DFT results

Sr2CaSbO6 (space group P21/c), (10-3) surface plane
functional: r2SCAN meta-GGA
specific surface energy: 0.86 J/m^2

LiMgBi (space group Cmmm), (310) surface plane
functional: r2SCAN meta-GGA
specific surface energy: 0.13 J/m^2

TaW2B (space group Pmmn), (112) surface plane
functional: r2SCAN meta-GGA
specific surface energy: 3.56 J/m^2

Ru2B (space group P42/mnm), (210) surface plane
functional: r2SCAN meta-GGA
specific surface energy: 1.47 J/m^2

Ba3Al6Ge2O16 (space group P1), (1-10) surface plane
functional: r2SCAN meta-GGA
specific surface energy: 1.28 J/m^2

GaSe (space group I4/mcm), (110) surface
functional: r2SCAN meta-GGA
remark: may be polar
specific surface energy: 0.50 J/m^2

TiPt7BeSi (space group I4mm), (001) surface plane
functional: r2SCAN meta-GGA
specific surface energy: 1.74 J/m^2

NaGa3N3H (space group R3m), (0001) surface plane
functional: r2SCAN meta-GGA
specific surface energy: 0.92 J/m^2

LuO(NO3) (space group I-4), (310) surface plane
functional: r2SCAN meta-GGA
remark: perhaps lowered by a distortion
specific surface energy: 0.29 J/m^2

Ag3CuSi2Te6 (space group P-1), (010) surface plane
functional: r2SCAN+rVV10
specific surface energy: 0.27 J/m^2

MnAuSn (space group F-43m), (111) surface plane
functional: r2SCAN meta-GGA
specific surface energy: 1.00 J/m^2

Pb2AlTaO6 (space group Fm-3m), (100) surface plane
functional: r2SCAN meta-GGA
specific surface energy: 0.92 J/m^2

CsAuSi2Cl6 (space group Pa-3), (111) surface plane
functional: r2SCAN meta-GGA
specific surface energy: 0.11 J/m^2

Zr2NbC3 (space group P63/mmc), (10-10) surface plane
functional: r2SCAN meta-GGA
specific surface energy: 2.26 J/m^2

Ba8Au4AsP3 (space group Pm-3m), (211) surface plane
functional: r2SCAN+rVV10
specific surface energy: 0.72 J/m^2

TaV2O4F2 (space group P42/mnm), (211) surface
functional: r2SCAN meta-GGA
specific surface energy: 1.07 J/m^2

Ho2Al (space group Pnma), (103) surface plane
functional: r2SCAN meta-GGA
specific surface energy: 1.27 J/m^2

magnesium thioaluminate (space group Fd-3m), (100) surface plane
functional: r2SCAN meta-GGA
remark: may be polar
specific surface energy: 0.86 J/m^2

RhBO3 (space group P63/m), (11-20) surface plane
functional: r2SCAN meta-GGA
specific surface energy: 1.41 J/m^2

Hg2WO4 (space group P21/c), (111) surface
functional: r2SCAN meta-GGA
specific surface energy: 0.22 J/m^2

half-Heusler ScAuSn (space group F-43m), (110) surface
functional: r2SCAN meta-GGA
specific surface energy: 1.44 J/m^2

TaWSi4 (space group P4/mmm), (101) surface
functional: r2SCAN+rVV10
specific surface energy: 2.53 J/m^2

CsLu4Ga3Sn2O15 (space group P3), (0001) surface
functional: r2SCAN meta-GGA
remark: may be polar
specific surface energy: 0.49 J/m^2

Cu2CdSiS4 (space group Pmc21), (001) surface plane
functional: r2SCAN meta-GGA
specific surface energy: 0.60 J/m^2